Simulation summary

PBEsol gives rhombohedral HfNbO4 (hafnium niobium oxide) (space group R-3m, no. 166) a mean density of states in a window of roughly ±0.2 eV centred on EF of 0.991 states/eV per atom.

PBE predicts that monoclinic AlAs2GaIn2N2 (space group P2, no. 3) (uniaxial [010] strain of +1.6%) has a mean density of states in a window of roughly ±0.2 eV centred on EF of 0.175 states/eV per atom, a strain energy per atom of 0.829 meV atom⁻¹ and an axial stress under uniaxial loading (tensile positive) of 0.881 GPa.

vdW-DF-cx predicts that orthorhombic Pb2TiRuO6 (lead titanium ruthenium oxide) (space group Pmm2, no. 25) ((001) biaxial strain, ε = +0.8%) (remark: doubtful: the k-mesh, or the interpolation on it, may be too coarse) has a mean density of states in a window of roughly ±0.2 eV centred on EF of 0.392 states/eV per atom and a spin polarization near the Fermi level of 16.32 %.

PBEsol predicts that rhombohedral indium(III) antimonide (space group R-3m, no. 166) has a mean density of states in a window of roughly ±0.2 eV centred on EF of 0.560 states/eV per atom and an average vF of 12.04 10⁵ m/s.

PBE gives monoclinic Ta-W-Mo compound TaWMo2 (space group P2/m, no. 10) (biaxially strained by +2% in the (001) plane, cell otherwise fixed) a mean density of states in a window of roughly ±0.2 eV centred on EF of 0.434 states/eV per atom, an average vF of 7.013 10⁵ m/s, a strain energy per atom of 22.08 meV atom⁻¹ and a direction-averaged in-plane stress σip (positive for tension) of 10.59 GPa.

LDA predicts that hexagonal tungsten phosphide (space group P-6m2, no. 187) has a mean density of states in a window of roughly ±0.2 eV centred on EF of 0.372 states/eV per atom and an average vF of 6.962 10⁵ m/s.

PBEsol gives tetragonal Sr2TiRuO6 (strontium titanium ruthenium oxide) (space group I4/m, no. 87) (same cell size and shape as Sr2HfRuO6) a mean density of states in a window of roughly ±0.2 eV centred on EF of 0.289 states/eV per atom, a spin polarization near the Fermi level of -68.41 % and a maximum spin magnetic moment on a single atom of 1.291 Bohr magnetons.

PBEsol predicts that FeCo2NiB4 (space group Pm) (remark: doubtful) has a mean density of states in a window of roughly ±0.2 eV centred on EF of 0.233 states/eV per atom.

LDA gives trigonal Co-Ni-Al compound Co2NiAl6 (space group P-3m1, no. 164) (same cell size and shape as Co2NiSi6) a mean density of states in a window of roughly ±0.2 eV centred on EF of 0.499 states/eV per atom.

PBEsol gives fluorite-type PtGa2 (space group Fm-3m) a mean density of states in a window of roughly ±0.2 eV centred on EF of 0.387 states/eV per atom and an average vF of 10.48 10⁵ m/s.

rev-vdW-DF2 gives orthorhombic BrCl5Ru2 (space group Amm2, no. 38) ((001) biaxial strain, ε = -3%) a mean density of states in a window of roughly ±0.2 eV centred on EF of 0.662 states/eV per atom and a direction-averaged in-plane stress σip (positive for tension) of -2.758 GPa.

PBE gives orthorhombic Co-Cu compound Co5Cu3 (space group Fmm2, no. 42) a mean density of states in a window of roughly ±0.2 eV centred on EF of 0.933 states/eV per atom, a spin polarization near the Fermi level of -66.19 % and a maximum spin magnetic moment on a single atom of 1.657 Bohr magnetons.

BLYP predicts that AuCu3-type Ga3Lu (uniaxial [111] strain of +1.5%) has a mean density of states in a window of roughly ±0.2 eV centred on EF of 0.376 states/eV per atom, an average vF of 7.864 10⁵ m/s, a strain energy per atom of 1.353 meV atom⁻¹ and an axial stress under uniaxial loading (tensile positive) of 1.161 GPa.

PBE gives hexagonal Ag-Li compound AgLi3 (space group P63/mmc, no. 194) (remark: doubtful) a mean density of states in a window of roughly ±0.2 eV centred on EF of 0.388 states/eV per atom.

LAK gives CaLi2 (space group I4/mmm) a mean density of states in a window of roughly ±0.2 eV centred on EF of 0.728 states/eV per atom.

rev-vdW-DF2 predicts that CoNiAsI (space group P3m1) (on the lattice of CoNiPI) has a mean density of states in a window of roughly ±0.2 eV centred on EF of 0.932 states/eV per atom and an average vF of 2.970 10⁵ m/s.

PBE predicts that monoclinic Bi3Br3Sb4 (space group C2/m, no. 12) (P = 2 GPa) (remark: doubtful) has a mean density of states in a window of roughly ±0.2 eV centred on EF of 0.401 states/eV per atom.

PBE predicts that monoclinic Ru-Co-Ni compound RuCoNi2 (space group Cc, no. 9) (uniaxially strained by +2.4% along [100], zero transverse strain) has a mean density of states in a window of roughly ±0.2 eV centred on EF of 1.456 states/eV per atom, a spin polarization near the Fermi level of -33.70 %, a maximum spin magnetic moment on a single atom of 1.669 Bohr magnetons, a strain energy per atom of 6.626 meV atom⁻¹ and an axial stress under uniaxial loading (tensile positive) of 7.649 GPa.

WC gives RhNiAl2 (space group P4/mmm) (+1.2% uniaxial strain along [001]) a mean density of states in a window of roughly ±0.2 eV centred on EF of 0.428 states/eV per atom and an average vF of 4.635 10⁵ m/s.

PBE+D3(BJ) gives orthorhombic Ag-Hg-Sn compound Ag3Hg3Sn2 (space group Pmm2, no. 25) a mean density of states in a window of roughly ±0.2 eV centred on EF of 0.405 states/eV per atom.

PBE predicts that NaGe2 (space group P-3m1) has a mean density of states in a window of roughly ±0.2 eV centred on EF of 0.471 states/eV per atom and an average vF of 4.963 10⁵ m/s.

PBE gives Ce2Cl3Br3 (space group Pm) a mean density of states in a window of roughly ±0.2 eV centred on EF of 1.515 states/eV per atom, a spin polarization near the Fermi level of 100 % and a maximum spin magnetic moment on a single atom of 0.986 Bohr magnetons.

r2SCAN gives orthorhombic AsCs2PZr (space group Immm, no. 71) a mean density of states in a window of roughly ±0.2 eV centred on EF of 1.130 states/eV per atom.

AM05+U gives tetragonal Sr2NbTiO6 (strontium niobium titanium oxide) (space group P4/mmm, no. 123) (biaxially strained by -1.5% in the (001) plane, cell otherwise fixed) a mean density of states in a window of roughly ±0.2 eV centred on EF of 0.183 states/eV per atom.

r2SCAN gives Ti2Ru3Al3 (space group P-4m2) (+0.8% biaxial strain in the (100) plane) a mean density of states in a window of roughly ±0.2 eV centred on EF of 0.456 states/eV per atom.

RPBE predicts that gamma′-Fe4C (space group Pm-3m) has a mean density of states in a window of roughly ±0.2 eV centred on EF of 1.077 states/eV per atom, a spin polarization near the Fermi level of -69.04 % and a maximum spin magnetic moment on a single atom of 3.058 Bohr magnetons.

PBE gives tetragonal KLaCr2O6 (potassium lanthanum chromium oxide) (space group P4/mmm, no. 123) (P = 4 GPa) a mean density of states in a window of roughly ±0.2 eV centred on EF of 0.486 states/eV per atom, a spin polarization near the Fermi level of 99.78 % and a maximum spin magnetic moment on a single atom of 1.548 Bohr magnetons.

r2SCAN gives tetragonal TiNbN2 (titanium niobium nitride) (space group P4/mmm, no. 123) a mean density of states in a window of roughly ±0.2 eV centred on EF of 0.465 states/eV per atom and an energy relative to the C2/m phase of 12.98 meV atom⁻¹.

LDA gives monoclinic Al5Co2IrMnPt (space group Pm, no. 6) a mean density of states in a window of roughly ±0.2 eV centred on EF of 0.460 states/eV per atom, a spin polarization near the Fermi level of -31.91 % and a maximum spin magnetic moment on a single atom of 1.014 Bohr magnetons.

SCAN predicts that tetragonal LaPd2Ge2 (lanthanum palladium germanide) (space group I4/mmm, no. 139) (uniaxial [100] strain of +3%) has a mean density of states in a window of roughly ±0.2 eV centred on EF of 0.506 states/eV per atom.

PBE gives trigonal disilicon carbide (space group P-3m1, no. 164) a mean density of states in a window of roughly ±0.2 eV centred on EF of 0.172 states/eV per atom.

WC predicts that tetragonal Cu2NPPb (space group P4/mmm, no. 123) (P = 6 GPa) has a mean density of states in a window of roughly ±0.2 eV centred on EF of 0.523 states/eV per atom.